DFT results

Formula, Symmetry, Method, Lightness in the CIE L*a*b* color space, "CIELAB a* (+ red, − green)", b* (CIELAB color), Chroma (C*ab)
Sm5Ge3C, P63/mcm, DFT (r2SCAN), 73, -2, 4, 4